Simulation summary

glassy InGaZnO4, O atom (neighbours Zn at 1.95 Å (which has 5 O), In at 2.07 Å (5 O), In at 2.08 Å (6 O)), defect-free quenched configuration #7, spectral broadening 1 eV, measured ZnO peak used as the energy calibration standard | r2SCAN with a full core hole (remark: such values missed their lab check; a learned potential made the glass) | rising-edge energy at 0.25 Mb in the O K-edge absorption spectrum: 531.11 eV | O K-edge XAS centroid (528–548 eV): 538.30 eV | location of the 1st of 5 maxima in the O K-edge absorption cross-section: 533.3 eV | O K-edge XAS peak position (peak 2 of 5): 534.9 eV | O K-edge absorption peak energy (3rd of 5 peaks): 538.6 eV | energy position of peak 4 of 5 in the O K-edge X-ray absorption near-edge structure: 540.9 eV